First-principles data

Formula  System  Functional  Remark  Reaction energy relative to the bare film per O replaced by 2 Cl, consuming HCl and releasing H2O (negative if favorable) [eV]
substrate-free HfO2 film 6 cation layers thick, cut parallel to the (100) plane of the antipolar Pbca crystal  indices based on a 10.0 × 5.2 × 5.0 Å unit cell, Cl substituted for 1 O per 26 Å² on each face, 2 Cl per O removed  PBEsol on r²SCAN+rVV10 geometries  not checked against measurements; the bare film is only metastable  -1.348